DFT results

tetragonal Ba2HfO4 (#139), +1% equibiaxial strain in (110) | PBEsol | strain along the (110) plane normal -0.712 %